Simulation summary

| Crystal | System | Theory | Remark | Shortest Cl-Al distance (adsorbate Cl, surface Al) [Å] | Shortest Cl-Ni distance (adsorbate Cl, surface Ni) [Å] | d(Ni–N) in the adsorbate [Å] | d(C–N) in the adsorbate [Å] | Intra-adsorbate C–C bond length [Å] | Longest nickel-chlorine bond length in the adsorbate [Å] |
|---|---|---|---|---|---|---|---|---|---|
| Ni(tmeda)Cl2 adsorbed on Al/Ni-terminated NiAl(110) precovered with 5.5 C2H5 per nm² | 1.64 nm² cell, tmeda: tetramethylethylenediamine | rev-vdW-DF2 | the layer has a lower arrangement that the search missed; the search may have missed a lower arrangement of the layer | 2.42 | 2.40 | 2.07 | 1.48 | 1.51 | 2.26 |